First-principles data

LAK on r2SCAN geometries run on amorphous In-Zn oxide (In:Zn = 1:2), Zn atom (bonded to 4 O at 1.93 to 2.09 Å) (the lower in coupling of 2 such), defect-free, quenched sample 4 (remark: such values missed their lab check; a learned potential made the glass; the sign means little, as η is near 1) finished: quadrupole coupling C_Q of ⁶⁷Zn = -22.1 MHz
DFT (PBEsol) run on diffusion of the interstitial Cu along the Σ13 (320)[001] symmetric tilt grain boundary in rock-salt TiN (remark: not checked against measurements) finished: migration barrier (along [001]) = 2.43 eV